Task: estimate the GFN1-xTB (tight binding) result for Pb5SSe3Te (#107) (-2.25% uniaxial deformation along [001]).
Answer: frequency of the lowest Γ-point optical mode (negative values denote imaginary frequencies) -84.93 cm-1

Q: What does DFT-PBEsol give for YScSi (I4/mmm)?
A: The frequency of the lowest Γ-point optical mode (negative values denote imaginary frequencies) is 111.2 cm-1.

Task: estimate the DFT-r2SCAN result for Sr2AsI (R-3m) (-1.5% uniaxial strain along [1-100]).
Answer: frequency of the lowest Γ-point optical mode (negative values denote imaginary frequencies) 56.60 cm-1

Q: What does PET-OMat-S (machine-learned potential) give for B4NP2Sb (P3m1)?
A: The frequency of the lowest Γ-point optical mode (negative values denote imaginary frequencies) is 58.53 cm-1.